Calculated properties

1. 6-cation-layer free-standing (10-10) slab of hexagonal wurtzite GaN (P63mc), 2×1 cell, bare, doped with 1 Y for Ga per 33 Å² cell, dopants in the outermost cation layer: one-shot HSE06 on r²SCAN+rVV10 orbitals and geometries (remark: the same calculation in r2SCAN+rVV10 missed its lab check) dopant segregation energy E_seg referenced to the film's middle layers (negative when segregation is favoured) -1.125 eV per Y
2. otherwise hydrogen-terminated Si(110) surface, band of the Si-H stretch of SiH bonded to three Si (2 modes per cell) beside the reacting site before the step AsH3(g) → AsH2* + H* (at two bonded surface atoms (bare Ge and bare Ge)), 1.3 nm² cell: rev-vdW-DF2 mean internuclear distance r of the bonds taking part in the stretch 1.509 angstrom
3. the reaction Rh(C2H4)2(Cp)* + H* → Rh(C2H4)2* + CpH* on Rh(100): optB88-vdW//rev-vdW-DF2 (remark: this method puts whole depositions too far uphill; an adsorbate's ring lies on the surface, and has nearly left its metal) energy change of the surface reaction, each species adsorbed on its own -0.62 eV
4. single Cs atom on S-deficient freestanding monolayer 1T-HfS2, one S atom removed from the top surface: r²SCAN+rVV10 (remark: this method missed its lab check; may not be converged) transition-state energy relative to the isolated atom, for passage through the sheet 3.40 eV, energy of the penetration transition state referenced to bulk Cs 4.17 eV, energy at the through-sheet saddle point with respect to an adatom on the defect-free sheet 6.40 eV